First-principles data

| formula | system | method | remark | binding energy per atom against isolated adatoms (positive if bound) [eV] | energy to detach one atom as an isolated adatom [eV] | energy per atom relative to the bulk metal [eV] | binding energy per atom against free atoms (positive if bound) [eV] | energy to split into adsorbed clusters of 4 and 2 atoms [eV] | energy to split into adsorbed clusters of 3 and 3 atoms [eV] |
|---|---|---|---|---|---|---|---|---|---|
| 6-atom Ru cluster on TiN(111), with a full layer of O in the places of the next N, and H on one O in three | lowest total energy among the structures sampled, no cluster-surface reaction | DFT (PBEsol) | the same calculation in r2SCAN+rVV10 missed its lab check; a larger cell may hold a lower, longer shape; rests on an intact structure that is metastable against reacting with the surface; an idealized termination | 2.03 | 3.18 | 2.95 | 4.81 | 5.43 | 6.23 |